Simulation summary

We ran HISS on Au₃ZnAl₂ [P4/mmm, tetragonal] (cell parameters taken from Ni₃ZnAl₂) and found that its calculated band gap is 0.00 eV.

When B₃PAsSb [Cm, monoclinic] is calculated with DFT (r2SCAN), the shortest Sb nearest-neighbour distance is 2.213 Å and the first-shell Sb bond distance (max.) is 2.276 Å.

We ran DFT (r2SCAN) on TiNbC₂ [R3m, rhombohedral] and found that its mean density of states in a window of roughly ±0.2 eV centred on E_F is 0.465 states/eV per atom and its ⟨v_F⟩ is 3.296 10⁵ m/s.

When PdAuAgIn [I4̄m2, tetragonal] (under biaxial strain of -3.6% in the (100) plane) is calculated with r2SCAN+SOC, the mean density of states in a window of roughly ±0.2 eV centred on E_F is 0.335 states/eV per atom, the ⟨v_F⟩ is 10.60 10⁵ m/s, the energy difference ΔE with respect to the unstrained lattice is 18.48 meV per atom and the avg. in-plane stress (+ = tension) is -5.526 GPa.

We ran DFT-PBEsol on Y₆SnSiC₂ [Fm3̄m, cubic] and found that its volume is 22.0 Å3/atom.

We ran rMGGAC on vacancy-ordered double perovskite rubidium hexachlorozirconate and found that its calculated direct band gap is 4.378 eV.

We ran hybrid DFT (HSE06) on TaPt₅ [C2/m, monoclinic] (under biaxial strain of +1.5% in the (001) plane) and found that its mean density of states in a window of roughly ±0.2 eV centred on E_F is 0.450 states/eV per atom, its energy difference ΔE with respect to the unstrained lattice is 7.276 meV per atom and its avg. in-plane stress (+ = tension) is 4.886 GPa.

When Ba₂CuO₂F [R3̄m, rhombohedral] is calculated with vdW-DF-cx, the formation energy is -2.54 eV per atom.